DFT results

We ran optB88-vdW//rev-vdW-DF2 on the SiBr<sub>2</sub>I adsorbate on a Mo/Si-terminated (110) slab of tetragonal MoSi<sub>2</sub> (remark: the same calculation in rev-vdW-DF2 missed its lab check) and found that its E<sub>form</sub> using HBr, SiH<sub>4</sub>, HI and H<sub>2</sub> gases as references is -4.75 eV.
We ran harmonic transition-state theory on r²SCAN+rVV10//rev-vdW-DF2 on the reaction RhO2* → RhO* + O* on Rh(100) (remark: the same calculation in rev-vdW-DF2 missed its lab check on barriers) and found that its base-10 logarithm of the forward reaction rate constant in s⁻¹ at 200 °C is 7.8, its base-10 logarithm of the forward reaction rate constant in s⁻¹ at 300 °C is 8.8, its base-10 logarithm of the forward reaction rate constant in s⁻¹ at 400 °C is 9.5 and its 300 °C reverse rate constant per site at unit coverages, log10(k/s⁻¹) is 9.1.
When the first intermediate (INT1) in the aqueous reaction of HF with Si(NH<sub>2</sub>)<sub>2</sub>(OH)-NHSiH<sub>3</sub> (silicon nitride cluster model, Si-N scission) (2 further explicit waters, etchant at 1 mol/L, associative path; at this point: adduct) is calculated with ωB97M-V/SMD//B3LYP-D4, the Wiberg bond index of the Si–N bond to the leaving group is 0.74, the partial charge on the central Si from IAO population analysis is 1.77 e and the IAO partial charge of the leaving nitrogen atom is -1.19 e.
We ran rev-vdW-DF2 on SiHCl<sub>2</sub> adsorbed on the CH<sub>2</sub>CHCH<sub>2</sub>-precovered Si-terminated NiSi<sub>2</sub>(111) surface (5.2 CH<sub>2</sub>CHCH<sub>2</sub>/nm²) (in-plane cell area 1.15 nm²) (remark: the surface itself rearranges; the layer has a lower arrangement that the search missed; the search may have missed a lower arrangement of the layer) and found that its q<sub>ads</sub> (Bader) is -0.24 e, its adsorbate-induced work function change is 0.41 eV and its highest harmonic vibrational frequency of the adsorbate is 2207 cm-1.
We ran ωB97M-V//ωB97X-D3(BJ) on gaseous TiCl3(hfac) (name: trichloro(hexafluoroacetylacetonato)titanium) (remark: not checked against measurements; far from the other functionals) and found that its adiabatic electron affinity EA_ad is 3.27 eV and its E(neutral) − E(anion) at the anion's equilibrium geometry is 3.85 eV.
When interstitially incorporated Ag in amorphous Al<sub>2</sub>O<sub>3</sub> (q = +2 e, Fermi level in mid-gap, arithmetic mean over the global-minimum sites of the cells) is calculated with DD-PBE0 on r²SCAN geometries (remark: not checked against measurements; a learned potential made the glass; the glass settled further in some cells), the solution energy with a gas-phase Ag atom as reference is 0.76 eV.
When an O atom (bonded to 3 Ga; 2.59 Å from the defect) at interstitial H (charge +1; as a hydroxyl; nearest metals Ga at 2.4 Å, Ga at 2.5 Å, Ga at 2.5 Å, Ga at 2.6 Å and Ga at 3.0 Å) in amorphous-phase Ga<sub>2</sub>O<sub>3</sub> is calculated with LAK on r²SCAN geometries (remark: such values missed their lab check; a learned potential made the glass), the ¹⁷O quadrupolar coupling constant C_Q is 5.29 MHz.
When the C<sub>S</sub>-N<sub>S</sub> complex in 2H-MoS<sub>2</sub> [P6<sub>3</sub>/mmc, No. 194] (2H polytype, at the measured lattice, charge -1, C3v symmetry, local vibrational mode: the highest of 4, 2-fold degenerate) is calculated with r²SCAN, the fraction of the mode's kinetic energy localized on the defect's C atom is 0.92, the maximum kinetic energy distribution (KED) fraction among the 3 molybdenum atoms 2.02 Å from the defect's carbon is 0.03, the 2nd highest kinetic energy distribution (KED) fraction among the 3 molybdenum atoms 2.02 Å from the defect's carbon is 0.02 and the kinetic energy fraction of the mode localised on the 3rd largest contributor of the 3 Mo neighbours at 2.02 Å from the defect C is 0.02.